{"compound": "monoclinic ordered W0.5Mo0.5Ge0.75Si1.25", "space_group": "Pm", "system": "neutral Vac(Mo) defect (next to 5 Ge and 5 Si), supercell size: 24 atoms", "method": "r2SCAN", "average outward displacement of the defect's nearest neighbors [Å]": -0.050, "maximum host-atom displacement Δr_max [Å]": 0.108}
{"compound": "HfTiN2", "space_group": "P4/mmm", "method": "PBEsol", "atomic volume [A^3/atom]": 10.5}
{"compound": "trigonal Al3Cu (10-10) surface", "space_group": "P-3m1", "system": "7.2 Å thick", "method": "PBE", "remark": "doubtful: it includes the strain energy of another functional's geometry", "γ_surf [J/m²]": 0.64}
{"compound": "D03 LaMg3 (1 1 0) surface", "system": "7.9 Å thick", "method": "r2SCAN", "WF [eV]": 3.63}